First-principles data

When TiMo2Ga (Ama2) is calculated with DFT-r2SCAN, the ⟨V_Bader⟩(Ti) is 10.3 Å3, the ⟨V_Bader⟩(Mo) is 17.5 Å3 and the ⟨V_Bader⟩(Ga) is 15.8 Å3.

We ran DFT-r2SCAN on ZrFe4Al8 (I4/mmm) and found that its zirconium 4d occupation number per atom is 3.2, its centroid of the occupied Zr 4d PDOS (E_F = 0) is -2.28 eV, its iron 3d occupation number per atom is 7.0, its centroid of the occupied Fe 3d PDOS (E_F = 0) is -2.30 eV, its aluminum 3p occupation number per atom is 2.3 and its centroid of the occupied Al 3p PDOS (E_F = 0) is -3.98 eV.

We ran DFT-r2SCAN on Na5Pr4Si4O16F (I-4) and found that its elastic constant C11 is 140 GPa, its elastic constant C12 is 83.0 GPa, its elastic constant C13 is 68.1 GPa, its elastic constant C33 is 148 GPa, its elastic constant C44 is 48.4 GPa and its elastic constant C66 is 33.4 GPa.

We ran DFT-r2SCAN on Nb5Al3 (I4/mcm) and found that its shortest Al–Al distance is 2.53 Å, its shortest Nb–Nb distance is 2.53 Å and its minimum niobium–aluminum bond distance d_min is 2.75 Å.

When Rb3NaNp2Te6 (C2/m) is calculated with r2SCAN+rVV10, the ΔH_f is -1.25 eV/atom.

We ran DFT-r2SCAN on PtZn8 (I4/mmm) and found that its mean net atomic charge of Pt from Bader analysis is -1.07 e and its mean net atomic charge of Zn from Bader analysis is 0.13 e.

We ran DFT-r2SCAN on Hf4ZrMo (C2/m) and found that its λ_dip (reflectance) is 440 nm and its dip reflectance is 47 %.

When La2NiB10 (Pbam) is calculated with DFT-r2SCAN, the shortest B–B distance is 1.70 Å, the minimum nickel–boron bond distance d_min is 2.13 Å and the minimum lanthanum–boron bond distance d_min is 2.92 Å.

We ran r2SCAN+U on RaV2(P2O7)2 (P-1) and found that its mean net atomic charge of Ra from Bader analysis is 1.75 e, its mean net atomic charge of V from Bader analysis is 2.08 e, its mean net atomic charge of P from Bader analysis is 3.88 e and its mean net atomic charge of O from Bader analysis is -1.53 e.

We ran DFT-r2SCAN on BaY3F11 (P-1) and found that its electron DOS mass m_de is 6.4 m_0, its CB effective density of states at 300 K is 4.1e+20 per cm³, its energy separation to the next conduction band is 0.00 eV, its effective hole mass for density of states calculations is 21 m_0, its N_v at 300 K is 2.3e+21 per cm³ and its energy offset between the first and second valence bands is 0.00 eV.

We ran DFT-r2SCAN on FeNi5P (P4/mmm) and found that its bulk modulus B is 208 GPa.

When Zr5Mn4Ir (P4/mmm) is calculated with DFT-r2SCAN (remark: metallic, and in good metals electrons carry most of the heat), the B/G is 1.99, the longitudinal sound velocity v_L is 4.58 km s⁻¹, the transverse acoustic velocity is 2.51 km s⁻¹, the average speed of sound is 2.80 km s⁻¹, the θ_D is 314 K and the κ_min is 0.76 W/(m K).